Q: What does PET-OMAD-S (machine-learned potential) give for ordered Sc0.8Al0.1In0.1N in R-3m, No. 166?
A: The cell volume per atom is 11.0 Å^3/atom.

Q: What does GGA-PBEsol give for BaCd2S3 in Cmmm (at 2 GPa)?
A: The cell volume per atom is 25.8 Å^3/atom.

Task: estimate the GGA-PBEsol result for antiperovskite Ti3InC in Pm-3m, No. 221.
Answer: cell volume per atom 14.8 Å^3/atom

Task: estimate the rev-vdW-DF2 result for SnMgO2 in Imma, No. 74.
Answer: cell volume per atom 16.9 Å^3/atom